Simulation summary

- rhombohedral As<sub>4</sub>In<sub>5</sub>P (R3m): r2SCAN meta-GGA formation energy -0.38 eV/atom
- triclinic MoS<sub>2</sub>Se<sub>2</sub>W (P1), neutral S monovacancy (site 3 of 4), 24-atom supercell, referenced to the pure elements: DFT-LDA (remark: doubtful: it includes the strain energy of another functional's geometry) energy of formation 3.71 eV
- tetragonal AuPb<sub>4</sub>Rh(100) surface (I422), t<sub>film</sub> = 7.0 Å: DFT (PBE) (remark: doubtful: it includes the strain energy of another functional's geometry) surface energy per unit area 0.49 J m-2
- cubic AlCo<sub>4</sub>Fe<sub>3</sub> (Im-3m): PET-OMat-S (machine-learned potential) mean atomic volume 11.6 Å³ per atom
- GaAl2PAs2 (Imm2), (010) surface, 6.0 Å film: MACE-MPA-0+D3(BJ) (machine-learned potential) surface energy per unit area 0.92 J m-2
- rhombohedral AgAl (R-3m): EAM (force field) (remark: doubtful: it relaxed to a cell whose proportions differ from the given one's by over 8%) mean atomic volume 16.6 Å³ per atom
- trigonal Pb<sub>2</sub>S<sub>2</sub>SnTe (P3m1), neutral S self-interstitial, supercell of 24 atoms: DFT (PBEsol) calculated HOMO-LUMO gap 0.199 eV
- Cu3Au-type Ir<sub>3</sub>V(111) surface, t<sub>film</sub> = 11.0 Å: DFT (PBEsol) surface energy per unit area 2.89 J m-2
- Sb4SeS3I4 (Pm): HSE06@PBE calculated E<sub>gap</sub> 2.07 eV
- tetragonal BiGa(001) surface (P4/nmm), t<sub>film</sub> = 18.8 Å: MACE-MPA-0 (machine-learned potential) surface energy per unit area 0.12 J m-2
- tetragonal S<sub>2</sub>Sn (P4<sub>2</sub>/nmc): r2SCAN+D3(BJ)-ATM highest Γ-point phonon frequency of the simulation cell 387.2 cm-1
- HfZrO4 (Pc), Y substituting for Zr, 1 in 4: DFT (PBEsol) calculated largest gap near E<sub>F</sub> 3.935 eV, calculated HOMO-LUMO gap 0.000 eV
- α-cristobalite O<sub>2</sub>Si(001) surface, t<sub>film</sub> = 8.8 Å: HSE06 hybrid DFT valence band maximum below the vacuum level 9.33 eV [experiment: O2Si (amorphous): ionisation energy 9.4 eV]
- A15 AuTi<sub>3</sub>, Ag substituting for Au, 1 out of 8: DFT (PBEsol) density of states within about 0.4 eV of the Fermi energy 1.109 states/eV per atom
- O<sub>4</sub>SiZn<sub>2</sub> phase II, Au substituting for Zn, 1 out of 8: PET-OMat-S (machine-learned potential) energy of substitution 4.51 eV
- W2CrMoO12 (P4): DFT (PBEsol) (remark: doubtful: the cell and its end members may not have kept one structure) energy relative to the composition-weighted average of WMoO<sub>6</sub> and WCrO<sub>6</sub> in their P4cc forms 13.57 meV per atom
- hexagonal S<sub>2</sub>W (P6<sub>3</sub>/mmc), neutral interstitial H, 24-atom supercell, S-rich conditions: DFT (PBE) (remark: doubtful: it includes the strain energy of another functional's geometry) energy of formation 1.83 eV
- Mo<sub>2</sub>S<sub>2</sub>SeTe, 2D sheet: DFT (PBE) (remark: doubtful) valence band maximum below the vacuum level 4.72 eV
- CuNi3 (Pm-3m): PET-OMat-S (machine-learned potential) B<sub>0</sub> 192 GPa
- orthorhombic Ag<sub>3</sub>Li<sub>3</sub>Sn<sub>2</sub> (Pmm2), neutral Sn monovacancy (site 1 of 2), -1% biaxial strain in the (001) plane of the ordered structure, 32-atom supercell: r2SCAN meta-GGA density of states within about 0.4 eV of the Fermi energy 0.278 states/eV per atom
- tetragonal Cl<sub>2</sub>LiNa (P4/mmm): DFT (PBEsol) calculated E<sub>gap</sub> 5.42 eV
- hexagonal BiCu (P6<sub>3</sub>/mmc), neutral Cu-on-Bi antisite, supercell of 32 atoms: r2SCAN meta-GGA density of states within about 0.4 eV of the Fermi energy 0.377 states/eV per atom
- trigonal AsGaInSb(11-20) surface (P3m1), t<sub>film</sub> = 8.6 Å: PET-OMat-S (machine-learned potential) surface energy per unit area 0.38 J m-2
- Al2TeSe (R3m), sheet, 4 layers: PBE+D3(BJ) (remark: doubtful) electron affinity 4.30 eV